DFT results

crystal, case, theory, remark, Arrhenius activation energy of the reaction from the adsorbed state (250 °C) [eV], log10 of the rate constant of the reaction from the adsorbed state in s⁻¹ (250 °C), log10 of the reverse rate constant in s⁻¹ (250 °C), log10 of the reaction probability per collision (250 °C)
methylated amorphous SiO2 with 2.8 Si-CH3/nm² and 1.4 OH/nm² (model of SiOCH), "reaction O-H* + Hf(NMe2)4 → O-Hf(NMe2)3* + HNMe2 (Hf(NMe2)4 = tetrakis(dimethylamido)hafnium) at a full inhibitor layer of (dimethylamino)trimethylsilane (bound by SiMe3(NMe2) + H* → SiC3H9* + C2H7N; 0.7 per nm²), 1.45 nm² periodic slab, gas held at 10 Pa", transition-state theory on HSE06-D3(BJ)//r2SCAN+rVV10, "not checked against measurements; from a constrained structure, not a true saddle; one patch of a glass that a learned potential made; the slab may have a lower form; the top may be a constrained point on the way into the layer; with estimated vibrations", 0.62, 3.9, -0.3, -7.1